Calculations on RuCo2Ni2 (R-3m, #166) (+0.8% equibiaxial strain in (0001)) with PBEsol yield an electronic density of states near the Fermi level (within about 0.2 eV) of 1.234 states/eV per atom, a degree of spin polarisation around EF of -36.03 %, a maximum local spin moment of 1.716 Bohr magnetons, a strain-induced change in total energy of 2.359 meV per atom and a mean in-plane stress (negative in compression) of 4.068 GPa. With r2SCAN, we obtain for Y3Ru2In (P4/mmm, #123) (+2% equibiaxial strain in (110)) a calculated bandgap of 0.0 eV. With rVV10, we obtain for ordered InAsS0.5Te2.5 (R3m, #160) a mean atomic volume of 29 Å³ per atom. Calculations on BaLaCuO4 (I4mm, #107) with r²SCAN+D4 yield a mean atomic volume of 14 Å³ per atom. With AM05, we obtain for Y3BiO (Pm-3m, #221) a calculated bandgap of 0.0 eV. With r²SCAN+D3(BJ)-ATM, we obtain for HfSc3Ta4Ga4 (I4mm, #107) (under uniaxial strain of -1.5% in the [100] direction) an electronic density of states near the Fermi level (within about 0.4 eV) of 0.650 states/eV per atom, a strain-induced change in total energy of 3.670 meV per atom and a tension-positive uniaxial stress of -4.053 GPa. With WC, we obtain for Hf2ZnN (P63/mmc) an electronic density of states near the Fermi level (within about 0.2 eV) of 0.401 states/eV per atom. With PBEsol, we obtain for TiLi (P4/nmm, #129) a calculated bandgap of 0.0 eV. With PBEsol, we obtain for Ru (R-3m, #166) (remark: without LO-TO splitting) a highest-frequency Γ mode without LO–TO splitting of 271 cm⁻¹. With LDA, we obtain for Zr3AgAu5Al3 (Imm2, #44) an electronic density of states near the Fermi level (within about 0.4 eV) of 0.341 states/eV per atom. Calculations on Rh3CuAl4 (P4/mmm, #123) with BEEF-vdW yield a calculated bandgap of 0.0 eV. With r2SCAN, we obtain for Cs2CaCdBi2 (P-4m2, #115) a theoretical density of 5.553 g/cm3, a mean distance to the closest neighbouring atom of 3.428 Å, an a-axis lattice constant of 5.219 Å, a lattice parameter c of 9.180 Å and a mean distance between the bismuth site and the 4 closest atoms of 3.155 Å.